{"compound": "MgSbTe2Cl", "space_group": "C2/m", "method": "DFT-PBEsol", "electron effective mass [mₑ]": 0.22}
{"compound": "Sc2GeS4", "space_group": "#227", "method": "DFT-HSE06", "electron effective mass [mₑ]": 0.60}
{"compound": "cubic SrSnO3", "space_group": "Pm-3m", "system": "+1.5% biaxial strain in the (111) plane", "method": "AM05", "electron effective mass [mₑ]": 0.18}
{"compound": "C7H8Cl2O4", "space_group": "#5", "system": "at 4 gigapascals", "method": "rVV10", "remark": "doubtful", "electron effective mass [mₑ]": 4.38}
{"compound": "InAlSe2", "space_group": "I-42d", "method": "DFT-r2SCAN", "electron effective mass [mₑ]": 0.36}
{"compound": "C16H11ISe", "space_group": "#1", "method": "r²SCAN+D3(BJ)", "remark": "doubtful", "electron effective mass [mₑ]": 2.46}
{"compound": "titanium trisulphide (TiS3)", "space_group": "#11", "system": "+4.5% shear deformation between [010] and [001]", "method": "r²SCAN+D3(BJ)", "electron effective mass [mₑ]": 0.86}
{"compound": "CFN", "space_group": "#59", "method": "optB88-vdW", "electron effective mass [mₑ]": 0.76}